Calculated properties

clean Si(001)-2×1 at an in-plane strain of +1.5%, neutral Sb atom on Si's site, 2.44 nm² slab cell / HSE06-D3(BJ)//r²SCAN+rVV10 (remark: r2SCAN+rVV10 missed its lab check; its electronic state is in doubt) / energy of the atom in the outermost layer relative to the ninth layer: -1.47 eV / E(layer 2) − E(layer 9): -0.43 eV / energy change on moving the atom from the ninth to the third layer, between dimer rows: -0.33 eV / segregation energy from the ninth to the third atomic layer (under a dimer row), negative if favourable: -0.08 eV / segregation energy from layer 9 to layer 4 (between dimer rows), negative if favorable: -0.31 eV / segregation energy from layer 9 to layer 4 (beneath a dimer row), negative if favorable: -0.24 eV
clean Si(001)-2×1 at an in-plane strain of +3.0%, neutral Ge atom on Si's site, 2.51 nm² slab cell / RPBE//r²SCAN+rVV10 (remark: r2SCAN+rVV10 missed its lab check) / energy of the atom in the outermost layer relative to the ninth layer: -0.40 eV / E(layer 2) − E(layer 9): -0.05 eV / energy change on moving the atom from the ninth to the third layer, between dimer rows: -0.07 eV / segregation energy from the ninth to the third atomic layer (under a dimer row), negative if favourable: 0.03 eV / segregation energy from layer 9 to layer 4 (between dimer rows), negative if favorable: -0.05 eV / segregation energy from layer 9 to layer 4 (beneath a dimer row), negative if favorable: 0.03 eV
H-covered diamond(001)-2×1, neutral P atom on C's site, 1.01 nm² slab cell / HSE06-D3(BJ)//r²SCAN+rVV10 (remark: r2SCAN+rVV10 missed its lab check; a carrier lies partly on the slab's underside; includes a rearrangement of the surface; its electronic state is in doubt) / energy of the atom in the outermost layer relative to the ninth layer: -3.20 eV / segregation energy from the ninth atomic layer to the top atomic layer, with that site's H gone to the gas as ½ H2 (negative if favourable): -4.87 eV
Si(001)-(2×1):Cl, neutral Sn atom on Si's site, 2.36 nm² slab cell / ωB97M-V//r²SCAN+rVV10 (remark: r2SCAN+rVV10 missed its lab check) / energy of the atom in the outermost layer relative to the ninth layer: -0.01 eV / E(layer 2) − E(layer 9): -0.10 eV / energy change on moving the atom from the ninth to the third layer, between dimer rows: -0.23 eV / segregation energy from the ninth to the third atomic layer (under a dimer row), negative if favourable: 0.06 eV / segregation energy from layer 9 to layer 4 (between dimer rows), negative if favorable: -0.19 eV / segregation energy from layer 9 to layer 4 (beneath a dimer row), negative if favorable: 0.14 eV